DFT results

With r2SCAN+U shifted to the HSE06 gap, we obtain for MnGdSbO6 (P312) a direct-transition absorption onset at α = 1 × 10⁴ cm⁻¹ of 4.35 eV, a calculated absorption onset relative to the band gap of 0.17 eV, a direct-transition absorption onset at α = 10 × 10⁴ cm⁻¹ of 4.46 eV, a direct contribution to the absorption coefficient at 589 nm of 0.00 per μm and a photovoltaic efficiency limit of a 0.5 μm film from direct optical transitions of 0.0 %.
Calculations on C9H16N2O6 (Cc) with r2SCAN+rVV10 shifted to the HSE06 gap yield a direct-transition absorption onset at α = 1 × 10⁴ cm⁻¹ of 6.63 eV, a calculated absorption onset relative to the band gap of 0.09 eV, a direct-transition absorption onset at α = 10 × 10⁴ cm⁻¹ of 7.57 eV, a direct contribution to the absorption coefficient at 589 nm of 0.00 per μm and a photovoltaic efficiency limit of a 0.5 μm film from direct optical transitions of 0.0 %.
With r2SCAN shifted to the HSE06 gap, we obtain for BiKP2S6 (P2_1) a direct-transition absorption onset at α = 1 × 10⁴ cm⁻¹ of 3.27 eV, a calculated absorption onset relative to the band gap of 0.19 eV, a direct-transition absorption onset at α = 10 × 10⁴ cm⁻¹ of 3.44 eV, a direct contribution to the absorption coefficient at 589 nm of 0.00 per μm and a photovoltaic efficiency limit of a 0.5 μm film from direct optical transitions of 2.4 %.
With r2SCAN+rVV10 shifted to the HSE06 gap, we obtain for C5H8N4O6 (P-1) a direct-transition absorption onset at α = 1 × 10⁴ cm⁻¹ of 3.19 eV, a calculated absorption onset relative to the band gap of 0.03 eV, a direct-transition absorption onset at α = 10 × 10⁴ cm⁻¹ of 3.22 eV, a direct contribution to the absorption coefficient at 589 nm of 0.00 per μm and a photovoltaic efficiency limit of a 0.5 μm film from direct optical transitions of 2.8 %.
With r2SCAN+U+rVV10 shifted to the HSE06 gap, we obtain for MnPb2O2Cl2 (C2/m) a direct-transition absorption onset at α = 1 × 10⁴ cm⁻¹ of 3.13 eV, a calculated absorption onset relative to the band gap of 0.28 eV, a direct-transition absorption onset at α = 10 × 10⁴ cm⁻¹ of 4.26 eV, a direct contribution to the absorption coefficient at 589 nm of 0.00 per μm and a photovoltaic efficiency limit of a 0.5 μm film from direct optical transitions of 3.0 %.
With r2SCAN shifted to the HSE06 gap, we obtain for Ca2Pt3O8 (C2/m) a direct-transition absorption onset at α = 1 × 10⁴ cm⁻¹ of 3.36 eV, a calculated absorption onset relative to the band gap of 0.20 eV, a direct-transition absorption onset at α = 10 × 10⁴ cm⁻¹ of 4.07 eV, a direct contribution to the absorption coefficient at 589 nm of 0.00 per μm and a photovoltaic efficiency limit of a 0.5 μm film from direct optical transitions of 1.9 %.
Calculations on C12H13Br2OP (Cc) with r2SCAN+rVV10 shifted to the HSE06 gap yield a direct-transition absorption onset at α = 1 × 10⁴ cm⁻¹ of 4.53 eV, a calculated absorption onset relative to the band gap of 0.00 eV, a direct-transition absorption onset at α = 10 × 10⁴ cm⁻¹ of 4.58 eV, a direct contribution to the absorption coefficient at 589 nm of 0.00 per μm and a photovoltaic efficiency limit of a 0.5 μm film from direct optical transitions of 0.0 %.
Calculations on GdO2H2Cl (P2_1/m) with r2SCAN shifted to the HSE06 gap yield a direct-transition absorption onset at α = 1 × 10⁴ cm⁻¹ of 6.46 eV, a calculated absorption onset relative to the band gap of 0.09 eV, a direct-transition absorption onset at α = 10 × 10⁴ cm⁻¹ of 6.80 eV, a direct contribution to the absorption coefficient at 589 nm of 0.00 per μm and a photovoltaic efficiency limit of a 0.5 μm film from direct optical transitions of 0.0 %.
With r2SCAN+U shifted to the HSE06 gap, we obtain for FeMgF5 (C2/c) a direct-transition absorption onset at α = 1 × 10⁴ cm⁻¹ of 5.10 eV, a calculated absorption onset relative to the band gap of 0.06 eV, a direct-transition absorption onset at α = 10 × 10⁴ cm⁻¹ of 5.81 eV, a direct contribution to the absorption coefficient at 589 nm of 0.00 per μm and a photovoltaic efficiency limit of a 0.5 μm film from direct optical transitions of 0.0 %.
With r2SCAN+U shifted to the HSE06 gap, we obtain for SrLaMnTiO6 (P1) a direct-transition absorption onset at α = 1 × 10⁴ cm⁻¹ of 2.82 eV, a calculated absorption onset relative to the band gap of 0.07 eV, a direct-transition absorption onset at α = 10 × 10⁴ cm⁻¹ of 3.14 eV, a direct contribution to the absorption coefficient at 589 nm of 0.00 per μm and a photovoltaic efficiency limit of a 0.5 μm film from direct optical transitions of 6.5 %.
With r2SCAN shifted to the HSE06 gap, we obtain for Li2MnSiS4 (Pna21) a direct-transition absorption onset at α = 1 × 10⁴ cm⁻¹ of 4.14 eV, a calculated absorption onset relative to the band gap of 0.31 eV, a direct-transition absorption onset at α = 10 × 10⁴ cm⁻¹ of 4.58 eV, a direct contribution to the absorption coefficient at 589 nm of 0.00 per μm and a photovoltaic efficiency limit of a 0.5 μm film from direct optical transitions of 0.0 %.
With r2SCAN+rVV10 shifted to the HSE06 gap, we obtain for Cs2ReBr4Cl2 (C2/m) a direct-transition absorption onset at α = 1 × 10⁴ cm⁻¹ of 3.00 eV, a calculated absorption onset relative to the band gap of 0.11 eV, a direct-transition absorption onset at α = 10 × 10⁴ cm⁻¹ of 3.11 eV, a direct contribution to the absorption coefficient at 589 nm of 0.00 per μm and a photovoltaic efficiency limit of a 0.5 μm film from direct optical transitions of 3.6 %.
With r2SCAN+rVV10 shifted to the HSE06 gap, we obtain for C18H15Br2NO2 (Pc) a direct-transition absorption onset at α = 1 × 10⁴ cm⁻¹ of 3.12 eV, a calculated absorption onset relative to the band gap of 0.07 eV, a direct-transition absorption onset at α = 10 × 10⁴ cm⁻¹ of 3.14 eV, a direct contribution to the absorption coefficient at 589 nm of 0.00 per μm and a photovoltaic efficiency limit of a 0.5 μm film from direct optical transitions of 1.6 %.
Calculations on (C8H14N2)Br2 (P-1) with r2SCAN+rVV10 shifted to the HSE06 gap yield a direct-transition absorption onset at α = 1 × 10⁴ cm⁻¹ of 4.75 eV, a calculated absorption onset relative to the band gap of 0.04 eV, a direct-transition absorption onset at α = 10 × 10⁴ cm⁻¹ of 5.19 eV, a direct contribution to the absorption coefficient at 589 nm of 0.00 per μm and a photovoltaic efficiency limit of a 0.5 μm film from direct optical transitions of 0.0 %.
Calculations on Ac2H4Se (R-3m) with r2SCAN shifted to the HSE06 gap yield a direct-transition absorption onset at α = 1 × 10⁴ cm⁻¹ of 3.85 eV, a calculated absorption onset relative to the band gap of 0.30 eV, a direct-transition absorption onset at α = 10 × 10⁴ cm⁻¹ of 4.27 eV, a direct contribution to the absorption coefficient at 589 nm of 0.00 per μm and a photovoltaic efficiency limit of a 0.5 μm film from direct optical transitions of 0.4 %.
Calculations on PaCd2Cs3O6 (P-3m1) with r2SCAN shifted to the HSE06 gap yield a direct-transition absorption onset at α = 1 × 10⁴ cm⁻¹ of 3.52 eV, a calculated absorption onset relative to the band gap of 0.65 eV, a direct-transition absorption onset at α = 10 × 10⁴ cm⁻¹ of 3.73 eV, a direct contribution to the absorption coefficient at 589 nm of 0.00 per μm and a photovoltaic efficiency limit of a 0.5 μm film from direct optical transitions of 1.2 %.
With r2SCAN+U shifted to the HSE06 gap, we obtain for FeSrO2Br (C2/m) a direct-transition absorption onset at α = 1 × 10⁴ cm⁻¹ of 3.64 eV, a calculated absorption onset relative to the band gap of 0.00 eV, a direct-transition absorption onset at α = 10 × 10⁴ cm⁻¹ of 3.87 eV, a direct contribution to the absorption coefficient at 589 nm of 0.00 per μm and a photovoltaic efficiency limit of a 0.5 μm film from direct optical transitions of 0.7 %.
With r2SCAN+U+rVV10 shifted to the HSE06 gap, we obtain for V2TlNaCl8 (R-3) a direct-transition absorption onset at α = 1 × 10⁴ cm⁻¹ of 3.52 eV, a calculated absorption onset relative to the band gap of 0.06 eV, a direct-transition absorption onset at α = 10 × 10⁴ cm⁻¹ of 3.66 eV, a direct contribution to the absorption coefficient at 589 nm of 0.00 per μm and a photovoltaic efficiency limit of a 0.5 μm film from direct optical transitions of 1.2 %.
Calculations on Sr2AgLiBr6 (R3) with r2SCAN+rVV10 shifted to the HSE06 gap yield a direct-transition absorption onset at α = 1 × 10⁴ cm⁻¹ of 5.40 eV, a calculated absorption onset relative to the band gap of 0.91 eV, a direct-transition absorption onset at α = 10 × 10⁴ cm⁻¹ of 6.03 eV, a direct contribution to the absorption coefficient at 589 nm of 0.00 per μm and a photovoltaic efficiency limit of a 0.5 μm film from direct optical transitions of 0.0 %.
Calculations on ULi7O6 (R3) with r2SCAN+U shifted to the HSE06 gap yield a direct-transition absorption onset at α = 1 × 10⁴ cm⁻¹ of 5.68 eV, a calculated absorption onset relative to the band gap of 1.65 eV, a direct-transition absorption onset at α = 10 × 10⁴ cm⁻¹ of 5.95 eV, a direct contribution to the absorption coefficient at 589 nm of 0.00 per μm and a photovoltaic efficiency limit of a 0.5 μm film from direct optical transitions of 0.0 %.
Calculations on C17H12O5 (P2_1) with r2SCAN+rVV10 shifted to the HSE06 gap yield a direct-transition absorption onset at α = 1 × 10⁴ cm⁻¹ of 3.25 eV, a calculated absorption onset relative to the band gap of 0.01 eV, a direct-transition absorption onset at α = 10 × 10⁴ cm⁻¹ of 3.25 eV, a direct contribution to the absorption coefficient at 589 nm of 0.00 per μm and a photovoltaic efficiency limit of a 0.5 μm film from direct optical transitions of 2.4 %.
With r2SCAN shifted to the HSE06 gap, we obtain for Ca2ZnB2O6 (C2/m) a direct-transition absorption onset at α = 1 × 10⁴ cm⁻¹ of 6.52 eV, a calculated absorption onset relative to the band gap of 0.50 eV, a direct-transition absorption onset at α = 10 × 10⁴ cm⁻¹ of 7.65 eV, a direct contribution to the absorption coefficient at 589 nm of 0.00 per μm and a photovoltaic efficiency limit of a 0.5 μm film from direct optical transitions of 0.0 %.
Calculations on C11H11ClNO5Re (Pc) with r2SCAN+rVV10 shifted to the HSE06 gap yield a direct-transition absorption onset at α = 1 × 10⁴ cm⁻¹ of 3.84 eV, a calculated absorption onset relative to the band gap of 0.03 eV, a direct-transition absorption onset at α = 10 × 10⁴ cm⁻¹ of 3.95 eV, a direct contribution to the absorption coefficient at 589 nm of 0.00 per μm and a photovoltaic efficiency limit of a 0.5 μm film from direct optical transitions of 0.2 %.
Calculations on PaAuCl6 (P-1) with r2SCAN+rVV10 shifted to the HSE06 gap yield a direct-transition absorption onset at α = 1 × 10⁴ cm⁻¹ of 3.24 eV, a calculated absorption onset relative to the band gap of 0.00 eV, a direct-transition absorption onset at α = 10 × 10⁴ cm⁻¹ of 3.52 eV, a direct contribution to the absorption coefficient at 589 nm of 0.00 per μm and a photovoltaic efficiency limit of a 0.5 μm film from direct optical transitions of 2.5 %.
With r2SCAN+rVV10 shifted to the HSE06 gap, we obtain for CH3KO4S (P2_1/c) a direct-transition absorption onset at α = 1 × 10⁴ cm⁻¹ of 8.31 eV, a calculated absorption onset relative to the band gap of 0.61 eV, a direct-transition absorption onset at α = 10 × 10⁴ cm⁻¹ of 9.36 eV, a direct contribution to the absorption coefficient at 589 nm of 0.00 per μm and a photovoltaic efficiency limit of a 0.5 μm film from direct optical transitions of 0.0 %.
With r2SCAN+rVV10 shifted to the HSE06 gap, we obtain for SnTl2Cs2Br6 (C2/m) a direct-transition absorption onset at α = 1 × 10⁴ cm⁻¹ of 3.29 eV, a calculated absorption onset relative to the band gap of 0.05 eV, a direct-transition absorption onset at α = 10 × 10⁴ cm⁻¹ of 3.62 eV, a direct contribution to the absorption coefficient at 589 nm of 0.00 per μm and a photovoltaic efficiency limit of a 0.5 μm film from direct optical transitions of 2.2 %.
Calculations on RbVOF3 (Pbam) with r2SCAN+U shifted to the HSE06 gap yield a direct-transition absorption onset at α = 1 × 10⁴ cm⁻¹ of 4.40 eV, a calculated absorption onset relative to the band gap of 0.00 eV, a direct-transition absorption onset at α = 10 × 10⁴ cm⁻¹ of 5.77 eV, a direct contribution to the absorption coefficient at 589 nm of 0.00 per μm and a photovoltaic efficiency limit of a 0.5 μm film from direct optical transitions of 0.0 %.
With r2SCAN shifted to the HSE06 gap, we obtain for Cr2InRbO8 (C2/m) a direct-transition absorption onset at α = 1 × 10⁴ cm⁻¹ of 4.09 eV, a calculated absorption onset relative to the band gap of 0.16 eV, a direct-transition absorption onset at α = 10 × 10⁴ cm⁻¹ of 4.13 eV, a direct contribution to the absorption coefficient at 589 nm of 0.00 per μm and a photovoltaic efficiency limit of a 0.5 μm film from direct optical transitions of 0.0 %.
Calculations on FeHoTeO6 (P-31c) with r2SCAN+U shifted to the HSE06 gap (remark: 4f levels left out) yield a direct-transition absorption onset at α = 1 × 10⁴ cm⁻¹ of 3.93 eV, a calculated absorption onset relative to the band gap of 0.05 eV, a direct-transition absorption onset at α = 10 × 10⁴ cm⁻¹ of 4.58 eV, a direct contribution to the absorption coefficient at 589 nm of 0.00 per μm and a photovoltaic efficiency limit of a 0.5 μm film from direct optical transitions of 0.1 %.
With r2SCAN shifted to the HSE06 gap, we obtain for Mo2DyCsO8 (P2/c) (remark: 4f levels left out) a direct-transition absorption onset at α = 1 × 10⁴ cm⁻¹ of 5.27 eV, a calculated absorption onset relative to the band gap of 0.26 eV, a direct-transition absorption onset at α = 10 × 10⁴ cm⁻¹ of 5.46 eV, a direct contribution to the absorption coefficient at 589 nm of 0.00 per μm and a photovoltaic efficiency limit of a 0.5 μm film from direct optical transitions of 0.0 %.
With r2SCAN shifted to the HSE06 gap, we obtain for PbZr(BO3)2 (R-3c) a direct-transition absorption onset at α = 1 × 10⁴ cm⁻¹ of 5.60 eV, a calculated absorption onset relative to the band gap of 0.12 eV, a direct-transition absorption onset at α = 10 × 10⁴ cm⁻¹ of 5.73 eV, a direct contribution to the absorption coefficient at 589 nm of 0.00 per μm and a photovoltaic efficiency limit of a 0.5 μm film from direct optical transitions of 0.0 %.
Calculations on C9H10N4O3 (P-1) with r2SCAN+rVV10 shifted to the HSE06 gap yield a direct-transition absorption onset at α = 1 × 10⁴ cm⁻¹ of 3.98 eV, a calculated absorption onset relative to the band gap of 0.08 eV, a direct-transition absorption onset at α = 10 × 10⁴ cm⁻¹ of 4.03 eV, a direct contribution to the absorption coefficient at 589 nm of 0.00 per μm and a photovoltaic efficiency limit of a 0.5 μm film from direct optical transitions of 0.0 %.